Calculated properties

DFT (PBEsol) predicts that the solute element Mn at the (0001)-oriented free surface of hexagonal Ru (P6<sub>3</sub>/mmc) (B ledge (close-packed, triangular-microfacet riser) in an alternating A/B step train on the (01-19) vicinal plane, not reconstructed, 10.5 Å mean terrace width, one Mn for each 8.1 Å of ledge) (remark: the same calculation in r2SCAN+rVV10 missed its lab check) has an E<sub>terrace</sub> − E<sub>step</sub> (total energies at the most stable site of each kind, positive if the step is preferred) of 0.15 eV, a change in step energy per unit length on moving Mn from the terrace to the step of -19 meV/Å, a dilute-limit Boltzmann estimate of log10(best step site occupancy/best terrace site occupancy) at 25 °C of 2.6, a dilute-limit Boltzmann estimate of log10(best step site occupancy/best terrace site occupancy) at 200 °C of 1.6 and a dilute-limit Boltzmann estimate of log10(best step site occupancy/best terrace site occupancy) at 400 °C of 1.1. RPBE on rescaled PBEsol geometries gives adsorbed S* on the (110) facet of cubic Mo (Im-3m) (S line density of one atom per 8.1 Å of ledge, unreconstructed vicinal (5 4 -1) face with ledges along [1-11] and terraces 11.5 Å across) (remark: the same calculation in r2SCAN+rVV10 missed its lab check) an E<sub>terrace</sub> − E<sub>step</sub> (total energies at the most stable site of each kind, positive if the step is preferred) of -0.08 eV, a change in step energy per unit length on moving S from the terrace to the step of 9 meV/Å, a dilute-limit Boltzmann estimate of log10(best step site occupancy/best terrace site occupancy) at 25 °C of -1.3, a dilute-limit Boltzmann estimate of log10(best step site occupancy/best terrace site occupancy) at 200 °C of -0.8 and a dilute-limit Boltzmann estimate of log10(best step site occupancy/best terrace site occupancy) at 400 °C of -0.6. DFT (PBEsol) gives adsorbed Cu* on the (100) facet of cubic TiN (Fm-3m) (Cu line density of one atom per 8.4 Å of ledge, unreconstructed vicinal (501) face with ledges along [010] and terraces 10.5 Å across) (remark: the same calculation in r2SCAN+rVV10 missed its lab check) an E<sub>terrace</sub> − E<sub>step</sub> (total energies at the most stable site of each kind, positive if the step is preferred) of 1.38 eV, a change in step energy per unit length on moving Cu from the terrace to the step of -164 meV/Å, a dilute-limit Boltzmann estimate of log10(best step site occupancy/best terrace site occupancy) at 25 °C of 23.4, a dilute-limit Boltzmann estimate of log10(best step site occupancy/best terrace site occupancy) at 200 °C of 14.7 and a dilute-limit Boltzmann estimate of log10(best step site occupancy/best terrace site occupancy) at 400 °C of 10.3.